With G0W0 from r2SCAN, we obtain for monoclinic ordered ZnGe₀.₅Si₀.₅N₂ (P2₁) a theoretical direct–fundamental quasiparticle gap difference (G₀W₀, electron–hole interaction neglected) of 0.00 eV.
With G0W0 from r2SCAN, we obtain for Bi2OSe2 (P4/nmm) a theoretical direct–fundamental quasiparticle gap difference (G₀W₀, electron–hole interaction neglected) of 0.02 eV.